Computed values

Q: What does DFT-HSE06 give for K2NiF4-type Ca2GeO4 ((001)-plane biaxial strain: +0.75%)?
A: The computed minimum direct band gap is 5.550 eV, the mh* (harmonic average over directions) is 1.245 mₑ, the E_strain is 0.893 meV per atom and the ⟨σ∥⟩ (tension positive) is 1.859 GPa.

Task: estimate the HISS result for SnCuO2 (C2/m, monoclinic).
Answer: largest single-site spin moment (m_max) 0.741 μB

Q: What does SevenNet-l3i5+D3(BJ) (machine-learned potential) give for Sc2Sr2O5 (P4/mmm, tetragonal)?
A: The VRH shear modulus G is 33.06 GPa, the Young's modulus E in the Hill approximation is 90.66 GPa, the C11 is 162.8 GPa, the C12 is 154.3 GPa, the C13 is 66.28 GPa and the C33 is 171.8 GPa.

Task: estimate the optB88-vdW result for Rh3IrMo8Nb4 (Cm, monoclinic) ((001)-plane biaxial strain: +3%).
Answer: N(E) within ~0.4 eV of EF 1.139 states/eV per atom

Q: What does DFT (LDA) give for In4ScY3 (Im-3m, cubic)?
A: The computed band gap is 0.00 eV.

Task: estimate the DFT-HSE06 result for Li7TaO6 (R3) (+4.5% shear strain between [11-20] and [1-100]) (remark: doubtful).
Answer: conduction-band effective mass 2.17 mₑ

Task: estimate the PET-OMat-S (machine-learned potential) result for TiNi2Ga (P4/mmm) (-1.6% biaxial strain in the (001) plane).
Answer: E_strain 2.775 meV per atom and ⟨σ∥⟩ (tension positive) -2.112 GPa

Task: estimate the PBEsol+DMFT result for LiNbO3-type ZnTiO3 (R3c) (+1.2% uniaxial strain along [0001]).
Answer: largest local d moment surviving at long times in the paramagnet 0.044 μB and max. d-shell μ_inst 1.170 μB

Q: What does DFT-r2SCAN give for NbNa3S2Se2 (Cmm2, orthorhombic) (keeping the Ag3NbS2Se2 lattice)?
A: The computed minimum direct band gap is 2.756 eV.

Q: What does r²SCAN+D3(BJ) give for TaF5 (P4/n, tetragonal) (keeping the VF5 lattice) (remark: doubtful)?
A: The mh* (harmonic average over directions) is 6.734 mₑ.

Task: estimate the DFT-r2SCAN result for Ni7Fe6V (P4/mmm, tetragonal) (pressurized to 1.5 GPa).
Answer: N(E) within ~0.4 eV of EF 0.660 states/eV per atom, DOS spin polarization near EF -42.25 % and largest single-site spin moment (m_max) 2.902 μB

Q: What does DFT-PBEsol give for CuNi4Pt3 (I4/mmm, tetragonal) (pressurized to 15 GPa)?
A: The unit-cell parameter a is 3.680 Å, the lattice constant c is 13.82 Å, the density is 15.68 g cm⁻³, the mean distance to the closest neighbouring atom is 2.508 Å, the shortest Cu–neighbor distance in the first coordination shell is 2.495 Å and the maximum distance from Cu to its first-shell neighbors is 2.602 Å.